Al₅Y₃O₁₂ garnet, point defect Ru(Y); HSE06; nearest-neighbour distance dNN of Ru (neighbour: O), charge -1: 2.35 Å; ruthenium displacement from the lattice site in the -1 charge state: 0.01 Å; nearest-neighbour distance dNN of Ru (neighbour: O), charge -2: 2.09 Å; ruthenium displacement from the lattice site in the -2 charge state: 0.97 Å; nearest-neighbour distance dNN of Ru (neighbour: O), charge -3: 2.12 Å; ruthenium displacement from the lattice site in the -3 charge state: 1.07 Å
H-Si(100) surface (2×1, 1 H on each dimer atom), etch step (*Si)2(*SiH)Si(OCH3) + HF(g) → (*Si)2SiF(OCH3) + *SiH2 (HF breaking the Si-Si dimer bond), 1.18 nm² cell; r2SCAN+rVV10 (remark: its k-points omit Γ, so the gap may be too wide); E_HOMO − E_vac of the slab before reaction: -5.19 eV; slab LUMO energy vs. vacuum before the reaction step: -3.55 eV
gas-phase dissociative electron attachment e⁻ + SiCpCl2 → SiCpCl⁻ (rearranged) + Cl; B2GP-PLYP-D3(BJ)//ωB97X-D3(BJ) (remark: not checked against measurements); reaction threshold energy from thermochemistry at 0 K: 2.03 eV
Hf₀.₅Zr₀.₅O₂:Zn (Pca2₁, 9.38% cation-site substitution, 4.69% of O sites vacant for charge balance), stress-free, one quasi-random Zr15Hf14Zn3O61 cell, single domain, axis 1 the long one and 3 along the polarization as counted from fluorite; r2SCAN+rVV10 (remark: not checked against measurements; linear only in small strains); elastic stiffness C44: 67 GPa; elastic stiffness C55: 68 GPa; elastic stiffness C66: 77 GPa
Dy2O3 (space group Ia-3), C on Dy's site, on the 24d site with 6 O neighbours at a mean 2.28 Å; r2SCAN; nearest-neighbour distance dNN of C (neighbour: O), charge +1: 1.28 Å; carbon displacement from the lattice site in the +1 charge state: 1.21 Å; nearest-neighbour distance dNN of C (neighbour: O), charge -1: 1.31 Å; carbon displacement from the lattice site in the -1 charge state: 1.75 Å; nearest-neighbour distance dNN of C (neighbour: O), charge -2: 1.38 Å; carbon displacement from the lattice site in the -2 charge state: 1.96 Å
SiO2 on Si(001), O atom (bonded to 1 B at 1.37 Å and 1 Si at 1.61 Å with an angle of 129°; bonded to the added B; 4.2 Å into the amorphous SiO2 from the interface) at a Si dangling bond (backed by three O) with B in place of the Si (charge 0; 3.3 Å into the amorphous SiO2 from the interface) in a stack; HSE06 ΔSCF (remark: atoms' shifts narrowly missed their lab check; one small model of the interface); O 1s binding energy shift with respect to the same atom without the defect: 0.27 eV
ZnGaInO₄ (space group P2/m, No. 10), point defect V(In), Ga and Zn ordered in rows, charge -1, spin 1, on the In site with 6 O at a mean 2.19 Å, about C2h symmetry, nucleus: In with 6 O at 2.12 to 2.28 Å, 3.98 Å from the atom with the most spin, mean of 2 alike; HSE06 (remark: this charge is never the stable one); indium-115 quadrupole coupling constant eQV_zz/h: -135 MHz; quadrupolar asymmetry parameter ηQ: 0.46; N↑ − N↓ in the atom's Voronoi cell: 0.000 electrons
amorphous Ga₂O₃, Ga atom (neighbours O at 1.89, 1.99, 2.01 and 2.02 Å; nearest metal Ga at 3.10 Å; 2.43 Å from the defect) with the most spin in its sphere at an O vacancy holding two H (charge +1; as one H on metal and a hydroxyl; the missing O was bonded to 3 Ga; nearest metals Ga at 1.9 Å, Ga at 1.9 Å, Ga at 2.5 Å, Ga at 3.3 Å and Ga at 3.5 Å); HSE06 on r2SCAN geometries (remark: a learned potential made the glass; this form is never the stable one in HSE06); s contribution to the local spin moment in the PAW sphere: 0.201 electrons; np↑ − np↓ within the atomic PAW sphere: 0.096 electrons; d component of the site-projected spin magnetisation (PAW sphere): 0.011 electrons